## glassy InGaZnO4, O atom (bonded to 2 In, 1 Ga and 1 Zn; 2.58 Å from the defect) at an O vacancy (charge 0; the missing O was bonded to 1 In, 2 Ga and 1 Zn; nearest metals In at 1.6 Å, Zn at 2.0 Å, Ga at 2.3 Å, Ga at 2.5 Å and Ga at 2.8 Å)
LAK on r²SCAN geometries results
remark: such values missed their lab check; a learned potential made the glass
¹⁷O quadrupolar coupling constant C_Q: 4.51 MHz

## Ta54Si36C10 as a non-crystalline solid, melt-quench model
PBEsol results
remark: a learned potential made the glass
density d: 12.1 g/cm³

## Rh in No. 225, free-standing 2.29 nm thick (110) film, 17-monolayer film, J ∥ [1-10], 300 K
RPBE on rescaled r²SCAN geometries results
remark: not checked against measurements; functionals differ widely on its moments
conductance per unit width in the ballistic limit: 51.5 G₀/nm
ballistic conductance normalised to cross-sectional area: 1.72 ×10¹⁵ S/m²
ratio of ballistic conductance per cross-sectional area to that of the bulk: 0.762
conductivity relative to bulk at the same constant relaxation time: 0.597

## a C dangling bond (backed by three Si) near the interface of SiO2 on the polar faces of 4H-SiC, 0.8 Å into the 4H-SiC from interface 2, the C face, (000-1), of 4H-SiC against SiO2, total charge 0, reaction: C-H + HF → C-F + H2
HSE06 + transition-state theory with a kT/h prefactor results
remark: one path at one site in one model; more than one step, with one saddle converged; not checked against measurements
log10(kf/s⁻¹) with zero-point energy correction at 125 °C: -54.6
log10(kf/s⁻¹) with zero-point energy correction at 400 °C: -26.8
log10 kr (s⁻¹, ZPE-corrected, T = 125 °C): -29.6
log10 kr (s⁻¹, ZPE-corrected, T = 400 °C): -12.0

## Mo in No. 229, [111] tensile test at a constant confining pressure of 8 GPa, other stresses relaxed, stress and strain measured from the hydrostatically compressed state
PBEsol results
tensile stress (true) at 1% extension: 3.14 GPa
tensile stress (true) at 2.5% extension: 7.29 GPa
tensile stress (true) at 5% extension: 13.0 GPa
tensile stress (true) at 7.5% extension: 18.1 GPa
tensile stress (true) at 10% extension: 22.5 GPa
tensile stress (true) at 12.5% extension: 25.7 GPa

## isolated slab with 6 metal-atom layers built from bulk antipolar Pbca Hf0.5Zr0.5O2 in the (010) orientation, indexing cell: 10.0 × 5.2 × 5.1 Å, cation order: alternating Hf/Zr planes, biaxial strain: +3%, adsorbates: none
one-shot HSE06 on r²SCAN+rVV10 orbitals and geometries results
remark: not checked against measurements
parent-crystal energy at the film's strain, referenced to the bulk monoclinic P21/c phase at zero strain: 132.3 meV per cation

## gas-phase dissociative electron attachment e⁻ + Mo(CO)2(PMe3) → Mo(CO)2⁻ + PMe3
B2GP-PLYP-D3(BJ)//ωB97X-D3(BJ) results
remark: not checked against measurements
Eth (thermochemical, 0 K): 1.47 eV

## cubic BN, vacancy–C defect pair (v_B–C_B), most stable configuration of each charge state
r2SCAN results
remark: not checked against measurements
V_rel (q = -2, EF = VBM): 1.4 Å3
ΔV_rel (q = -2, EF = EC): 0.3 Å3
min. slope of formation energy vs. (001) biaxial tensile strain across orientational variants of the defect, q = -2, EF = VBM: -79 meV/%
maximum dE_f/dε over defect orientations for biaxial tensile strain in the (001) plane, q = -2, EF at the VBM: -40 meV/%
dE_f/dε for uniaxial stress ∥ [110] (ε > 0 in tension, q = -2, EF = E_VBM, min. over orientations): -51 meV/%
formation energy change per unit tensile strain under [110] uniaxial stress, highest value over orientations, q = -2, EF at the valence band maximum: -20 meV/%

## interstitial H near the interface of HfO2/SiO2 on Si(110), 2.7 Å into the amorphous SiO2 from interface 3, the second interface of SiO2 with HfO2, bonded to 1 O at charge +1, bonded to 2 Hf at charge -1
HSE06 results
remark: one site in one model; one charge is only metastable; its depth differs with its charge; this method missed its lab check
+1/0 CTL with respect to the VBM of Si: 3.44 eV
distance of the (+1/0) trap level below EC of Si: -2.31 eV
ε(+1/0) − E_VBM, a-HfO2: 6.03 eV
(+1/0) charge transition level below the CBM of amorphous HfO2: -0.47 eV
ε(+1/0) − E_VBM, a-SiO2: 6.86 eV
(+1/0) charge transition level below the CBM of amorphous SiO2: 0.61 eV

## the gas-phase dissociative ionization e⁻ + SnMe2Cl2 → SnMeCl2⁺ + CH3 + 2 e⁻
ωB97M-V//ωB97X-D3(BJ) results
remark: not checked against measurements
Eth (thermochemical, 0 K): 10.70 eV

## gaseous Mg(acac)2(NCMe), NCMe: acetonitrile, acac: acetylacetonato
PBE0-D3(BJ) results
shortest Mg–O bond distance between the central atom and a ligand: 1.976 angstrom
largest Mg-O separation between central Mg and a ligand O: 2.002 angstrom
Mg-N internuclear separation (center-ligand): 2.198 angstrom
IAO charge on the central Mg: 1.64 e
Bader charge of the central Mg atom: 1.78 e

## amorphous 2:1:1 indium-gallium-zinc oxide, In atom (bonded to 5 O; 3.52 Å from the defect) at an O vacancy holding two H (charge 0; as two H on metals; the missing O was bonded to 4 In; nearest metals In at 1.9 Å, In at 2.4 Å, In at 2.6 Å, In at 3.5 Å and In at 3.6 Å)
LAK on r²SCAN geometries results
remark: such values missed their lab check, which had only other elements; a learned potential made the glass; includes a lasting rearrangement of the glass
quadrupole coupling constant C_Q of ¹¹⁵In: 181 MHz

## WSi2, step along [1-11] on the (110) surface, C11b structure, unreconstructed, one layer high, from the vicinal (3 2 -1) surface with terraces 9.8 Å wide, second lowest-energy edge termination in PBEsol at midway chemical potentials, whose least coordinated atom is Si with 5 neighbours, with 1 more Si atom per period than the crystal and its terraces would have
RPBE on rescaled PBEsol geometries results
remark: such dipoles came out smaller than the few measured ones
step dipole moment per repeat unit (positive when it reduces the work function): -0.549 D

## CuSiTi in No. 62, r2SCAN-relaxed structure, b < a < c
LAK + Boltzmann transport with a constant mean free path results
remark: not checked against measurements
orbital magnetoresistance with the field perpendicular to the current (three-axis average, field × mean free path = 100 T nm): 1.5 %
orbital magnetoresistance with the field perpendicular to the current (three-axis average, field × mean free path = 1000 T nm): 44 %
orbital magnetoresistance with field parallel to current (average of three axes, B times mean free path = 100 T nm): 0.96 %
orbital magnetoresistance with field parallel to current (average of three axes, B times mean free path = 1000 T nm): 27 %

## clean Cu(100), ordered monolayer of the thiol C18H38S (R-SH → RS* + ½ H2, R = octadecyl), molecular coverage 4.51 nm⁻², 2 per periodic cell
BEEF-vdW on rev-vdW-DF2 geometries results
remark: not checked against measurements
Φ_bare: 4.73 eV

## 2H-MoSe2 (P63/mmc) with Re on 12.5% of the Mo sites (2.0×10²¹ cm⁻³), bulk layered crystal, periodic array of neutral dopants, at the undoped r2SCAN+rVV10 lattice, no spin-orbit coupling
r²SCAN on r²SCAN+rVV10 geometries results
remark: not checked against measurements
center of the conduction-band Re d level relative to the valence band edge: 1.21 eV
energy above the valence band edge of the bottom of the conduction-band Re d level: 0.790 eV
highest energy of the Re d manifold in the CB relative to the VB edge: 1.39 eV
fractional occupancy f of the Re d resonance in the conduction band: 22 %
Re character of the Re d level in the conduction band: 31 %

## the transition state for diffusion of N into the Pt(111) surface, 2.1 N atoms/nm², between its most stable site on the surface and that up to 2.15 Å deep
rev-vdW-DF2 results
maximum displacement of the host atoms: 0.36 angstrom
energy cost of distorting the host lattice: 1.09 eV

## bilayer of MoSSe (S-Mo-Se from the bottom) on MoSe2 sliding from AbA BcB to AbA CaC stacking, stacking order: bottom → top, anions: uppercase, in-plane lattices: strained to match
r²SCAN+rVV10 results
remark: not checked against measurements
interlayer binding energy (in AbA BcB stacking): 21.82 meV/Å²
sliding barrier (out of AbA BcB stacking): 18.44 meV per unit cell
sliding barrier per area (out of AbA BcB stacking): 1.994 meV/Å²
E_barrier for sliding from AbA CaC: 12.94 meV per unit cell
peak interlayer shear stress (out of AbA BcB stacking): 510 MPa

## Ta-site Hf in amorphous Ta4N5, mean of the per-site values
PBEsol on r²SCAN geometries results
remark: not checked against measurements; a learned potential made the glass; sites were chosen for an easy hop of the host's atom
energy gained on bringing a Ta vacancy from far away to a neighbouring site: 0.13 eV
Em into a neighbouring V_Ta: 0.78 eV
activation energy offset from tantalum self-diffusion by vacancy hopping (migration energy difference minus vacancy binding energy): -0.30 eV

## CCHCHCHC(ads) on Al-terminated CuAl2(001), θ phase
r²SCAN+rVV10//rev-vdW-DF2 results
remark: the same calculation in rev-vdW-DF2 missed its lab check
E_form using CH4 gas and H2 gas as references: 6.73 eV

## hydrogenated amorphous silicon carbonitride (SiCN:H) with 21% H (modelled as Si46N32C26H28), reaction Si-H + NH3 → Si-NH2 + H2 of one molecule with one Si-H bond, at one 1.49 Å bond picked for a low transition state, with the attacked Si bonded to 1 H and 3 C, and the leaving H to 1 Si
r²SCAN+rVV10 results
remark: not checked against measurements; the glass is a bond-switching model; this glass's gap and easiest reactions may be those of defects
encounter complex energy relative to the infinitely separated molecule and glass: -0.41 eV

## wurtzite Al0.75Sc0.25N alloyed with Ga at 16.7% of the cation sites, (0001) thin film, +2% epitaxial strain, one Al28Sc12Ga8N48 SQS supercell, lowest unconstrained path found for ferroelectric switching of 48 f.u.
r²SCAN+rVV10 results
remark: not checked against measurements
polarisation switching barrier: 64.2 meV per formula unit

## bare monoclinic HfO2(001), C atom (bonded to 2 C and O) of intact adsorbed acetylacetone (enol), coverage 0.95 per nm²
HSE06 ΔSCF on r²SCAN+rVV10 geometries results
remark: its lab check passed, but had no case like this; the surface is metastable, as it has a lower form; at best metastable, as a reacted form is lower; a bond of the surface opens
C 1s core ionization energy (relative to the vacuum level of the surface with no adsorbate, calibrated using one experimental peak): 291.91 eV

## wurtzite AlN in P63mc, Ge on Al's site next to O on N's site, charge 0, atom: Al with 1 O at 1.81 Å and 3 N at 1.89 to 1.90 Å, 1.8 Å from the defect
HSE06 ΔSCF on r²SCAN geometries results
remark: such values missed their lab check, which had only other elements
Al 2p binding energy shift with respect to the pristine bulk: 0.32 eV